At the HSE06 hybrid DFT level, Sn replacing As (Sn<sub>As</sub>) in indium arsenide (InAs) (q = -1) shows a separation between the tin atom and each of its 4 nearest indium atoms of 2.71 Å and a Sn–In stretching force constant for the 4 nearest In neighbors of 7.2 eV/Å². According to DFT (PBEsol), Sn replacing P (Sn<sub>P</sub>) in indium phosphide (InP) (q = -1) has a separation between the tin atom and each of its 4 nearest indium atoms of 2.68 Å and a Sn–In stretching force constant for the 4 nearest In neighbors of 7.5 eV/Å².